First-principles data

crystal & case & method & remark & total energy with respect to AbbA BcA stacking [meV per unit cell] & interlayer separation measured between the facing planes of atoms [Å] \\
\hline
a parallel bilayer of PtSe2 on GaSe midway between AbbA BcA and AbbA CaB stacking & sites lettered from the bottom, anions in capitals, strained to a common lattice & optB86b-vdW & not checked against measurements; sensitive to the choice of valence shells & 18.15 & 3.189 \\